{"formula": "Cs2LaF5", "sg": "Pnma", "xc": "HSE06", "remark": "with a line 93% as strong at 283 cm⁻¹", "HSE06 frequency of the strongest IR mode [1/cm]": 298}
{"formula": "CaSiN2", "sg": "I-42d", "xc": "HSE06", "remark": "with a line 99% as strong at 911 cm⁻¹", "HSE06 frequency of the strongest IR mode [1/cm]": 701}